Compound; Symmetry; Functional; Computed Eg [eV]
tetragonal LaAgTiO4; P4/nmm, #129; G0W0 with spin-orbit coupling; 3.07
brannerite-type magnesium metavanadate; -; HSE06; 4.06